B11 TiAg (P4/nmm); vdW-DF; density of states within about 0.2 eV of the Fermi energy 0.534 states/eV per atom
BaCuGe3 (I4mm); HSE; density of states within about 0.2 eV of the Fermi energy 0.168 states/eV per atom
CoPdZn₂N (#123); OFR2; density of states within about 0.2 eV of the Fermi energy 0.544 states/eV per atom
HfIrCu (#63), -0.8% (010) biaxial strain; HSE; density of states within about 0.2 eV of the Fermi energy 0.457 states/eV per atom; E_strained − E_unstrained 1.787 meV atom⁻¹; average in-plane normal stress (+ tensile, − compressive) -2.256 GPa